Calculated properties

Q: What does HSE give for Re replacing In (Re_In) in hexagonal indium nitride (1/24 substitution) (remark: doubtful)?
A: The total magnetic moment per cell is 2 Bohr magnetons.

Task: estimate the WC result for Bi substituting for Sn in SnSi2As4 (P-42m) (1 in 4).
Answer: calculated E_LUMO − E_HOMO 0.000 eV